First-principles data

Within r²SCAN, a neutral silicon monovacancy (V_Si) in barium palladium silicide (BaPdSi) in P213, #198 (Si-rich chemical potentials) is found to have an unrelaxed defect formation energy of 2.69 eV and a ΔM_net of 0.0 Bohr magnetons.

Within r2SCAN+rVV10, TiTa2S6 in C2/m is found to have an exfoliation energy per unit area of 21.0 meV/Å^2, a layer exfoliation energy (ΔE_exf) of 69 meV/atom, an exfoliation energy from a more stable stacking of 22.8 meV/Å^2, a single-layer electronic density of states at the Fermi energy of 0.41 per eV per atom and a monolayer work function of 5.33 eV.

Within r²SCAN, the (10-11) face of yttrium aluminum carbide (YAl3C3) in P63/mmc, #194 (a half layer of Y termination above AlC) is found to have a work function Φ of 3.47 eV.

Within r2SCAN+rVV10 with HSE06 band edges, K vacancy in KLaS2 in R-3m (remark: further charges may be stable) is found to have an E(3+/+) - E_VBM of 0.49 eV, an E_CBM - E(3+/+) of 3.00 eV, an E(+/0) - E_VBM of 0.50 eV, a donor ionization energy (+/0) of 2.99 eV, an acceptor ionization energy (0/-) of 0.58 eV and an E_CBM - E(0/-) of 2.91 eV.

Oxygen at the nitrogen position (O_N) in cubic GaN was studied in DD-RSH-CAM, where its E(+/0) - E_VBM equals 3.40 eV and its donor ionization energy (+/0) equals 0.03 eV. When GaN (P63mc) is measured, the defect level below the conduction band is 0.03 eV (for O, donor, N site). When GaN (wurtzite, P63mc) is measured, the defect level below the conduction band is 0.03 eV (for O, donor, on N site).

Li on Zn's site next to interstitial H in wurtzite ZnO in P63mc was studied in PBE0 (remark: Li_Zn probably holds its hole too weakly here), where its binding energy Eb for (Li_Zn–H_i)[0] from Li_Zn[-] + H_i[+] (> 0 is attractive) equals 1.16 eV.

Hydrogen at an interstitial site (H_i) in calcium niobium oxide (Ca4Nb2O9) in P21/c, #14 was studied in r2SCAN with HSE06 band edges (remark: further charges may be stable), where its E(+/-) - E_VBM equals 4.17 eV and its E_CBM - E(+/-) equals 0.78 eV.

Within r2SCAN with HSE06 band edges, a titanium monovacancy (V_Ti) in orthorhombic CaTiO3 (remark: By its imaginary polar vibration the perfect crystal would distort at 0 K, and these numbers are for the undistorted form) is found to have an E(2+/+) - E_VBM of 1.24 eV, an E_CBM - E(2+/+) of 2.69 eV, an E(+/0) - E_VBM of 1.28 eV, a donor ionization energy (+/0) of 2.64 eV, an E(0/4-) - E_VBM of 1.47 eV and an E_CBM - E(0/4-) of 2.46 eV.

Antisite gallium on the indium sublattice (Ga_In) in CuAu-type InGaP2 (under the most favorable growth conditions for the defect) was studied in r2SCAN with HSE06 band edges, where its defect formation energy at the valence band maximum (q = 0) equals -0.01 eV.

The complex formed by fluorine at the oxygen position and chlorine at the oxygen position (F_O–Cl_O) in sapphire (Al2O3) was studied in r²SCAN, where its metastable E(2+/+) - E_VBM equals 6.34 eV, its metastable E(+/0) - E_VBM equals 5.72 eV, its metastable acceptor ionization energy (0/-) equals 6.96 eV and its metastable E(-/2-) - E_VBM equals 6.79 eV.

A neutral phosphorus monovacancy (V_P) in Cr2(PO4)(P2O7) in C2/c, #15 (4e (0, 0.04, 0.25), P-rich environment) was studied in r2SCAN+U, where its unrelaxed defect formation energy equals 13.72 eV and its ΔM_net equals -3 Bohr magnetons.

The (210) face of alpha-MnSe in Fm-3m, #225 (MnSe termination above MnSe) was studied in r²SCAN, where its outward shift δz of outer Mn atoms with respect to mid-slab equals -0.29 Å and its outward shift δz of outer Se atoms with respect to mid-slab equals 0.14 Å.

The (100) surface of RhSn2 in I4/mcm (ending in Sn over Rh) was studied in r²SCAN, where its work function Φ equals 4.40 eV.

Within HSE, dysprosium at the bismuth position (Dy_Bi) in Bi2GeO5 in Cmc21, #36 (remark: further charges may be stable; 4f levels left out) is found to have an E(2+/0) - E_VBM of 0.60 eV and an E_CBM - E(2+/0) of 3.19 eV.

A neutral iron monovacancy (V_Fe) in iron nitride (FeN) in F-43m, #216 (Fe-rich chemical potentials) was studied in r²SCAN, where its energy of formation equals 4.12 eV.

Within r²SCAN, the (001) face of scandium indium sulfide (Sc6InS3) in P21/m, #11 (Sc termination above S) is found to have a work function Φ of 2.97 eV.

Within r2SCAN with HSE06 band edges, a magnesium monovacancy (v_Mg) in bismuth magnesium vanadium oxide (BiMgVO5) in P21/c, #14 (remark: further charges may be stable) is found to have a full width at half maximum of the emission band at 300 K for electron capture at charge -1 of 0.68 eV.

Within r2SCAN with HSE06 band edges, antisite gallium on the silver sublattice (Ga_Ag) in delafossite AgGaO2 in R-3m, #166 (remark: further charges may be stable) is found to have a number of unpaired spins in charge state +2 of 0.00, a number of unpaired spins in charge state +1 of 1 and a number of unpaired spins in charge state 0 of 0.00.

Within r²SCAN, the (10-10) surface of La3AlTiS7 in P63 (ending in S over S and La, from the bulk band edges) is found to have a valence band maximum below the vacuum level of 4.26 eV.

Carbon at the oxygen position (C_O) in In2TeO6 in P321, #150 (Wyckoff site 6g, x = 0.09, y = 0.21, z = 0.22) was studied in r2SCAN with HSE06 band edges (remark: further charges may be stable), where its E(4+/3+) - E_VBM equals 2.47 eV, its E_CBM - E(4+/3+) equals 0.62 eV, its E(3+/2+) - E_VBM equals 2.50 eV, its E_CBM - E(3+/2+) equals 0.59 eV, its E(2+/0) - E_VBM equals 2.76 eV and its E_CBM - E(2+/0) equals 0.33 eV.

The (11-2) surface of α-CaAlF5 in C2/c (ending in F over F and F, from the bulk band edges) was studied in HSE, where its CBM depth below vacuum equals 0.88 eV.

Within r2SCAN with HSE06 band edges, magnesium at the aluminum position (Mg_Al) in huntite-type HoAl3(BO3)4 (remark: further charges may be stable) is found to have a zero-phonon line (ZPL) for electron capture at q = 0 of 5.78 eV, a Franck–Condon relaxation energy on electron trapping by the 0 charge state of 1.42 eV, an average phonon energy for electron capture in charge state 0 of 101 meV, a lower limit of the Huang-Rhys parameter for electron capture at q = 0 of 14.1, a classical electron capture barrier for charge state 0 of 3.36 eV and a peak photon energy emitted if electron capture by the 0 charge state is radiative of 4.36 eV.

Fluorine at the sulfur position (F_S) in Sb2AsS2 in C2/m, #12 (Wyckoff 4i, x = 0.4, y = 0, z = 0.07, growth conditions giving the defect its lowest formation energy) was studied in r2SCAN+rVV10 with HSE06 band edges (remark: further charges may be stable), where its defect formation energy at the valence band maximum (q = +1) equals 0.14 eV, its defect formation energy at the valence band maximum (q = 0) equals 0.78 eV and its defect formation energy at the valence band maximum (q = -1) equals 1.43 eV.

Antisite arsenic on the selenium sublattice (As_Se) in CdGa4As4Se in R3m, #160 (under the most favorable growth conditions for the defect) was studied in r2SCAN with HSE06 band edges, where its defect formation energy at mid-gap equals 0.38 eV.

Within r2SCAN+rVV10, the (001) face of Ag2RuO2F4 in C2/m, #12 (O termination above Ag) is found to have an E_surf of 0.39 J/m².

Within r²SCAN, the (101) surface of Y5Cu3 in P4/mmm (ending in half a plane of Cu over Cu and Y) is found to have an E_surf of 1.30 J/m².

Within r2SCAN+rVV10, a random alloy of Bi3SbTe3 in R-3m is found to have a mean atomic volume of 34.2 A^3/atom.

PuSe2Br2 in P-1 was studied in r2SCAN+rVV10, where its heat of formation equals -1.33 eV atom⁻¹.

Within r²SCAN, the (10-10) surface of HoCuPb in P63mc (ending in half a plane of Ho over CuPb) is found to have an E_surf of 1.44 J/m².

A boron monovacancy (V_B) in YAB (YAl3(BO3)4) in R32, #155 (9e site at (0.56, 0, 0.5), most favorable growth conditions for the defect) was studied in r2SCAN with HSE06 band edges (remark: further charges may be stable), where its defect formation energy at mid-gap equals 3.42 eV.

Na on Sr's site in Sr2MgH6 in P-3m1 (in equilibrium with the phases into which the crystal would decompose) was studied in r2SCAN with HSE06 band edges, where its defect formation energy at the valence band maximum (q = +1) equals 0.34 eV and its defect formation energy at the valence band maximum (q = -1) equals 2.90 eV.

Hydrogen at an interstitial site (H_i) in strontium bismuth oxide (Sr2Bi2O7) in Imma, #74 was studied in DD-RSH-CAM, where its E(+/0) - E_VBM equals 2.64 eV and its donor ionization energy (+/0) equals 0.01 eV.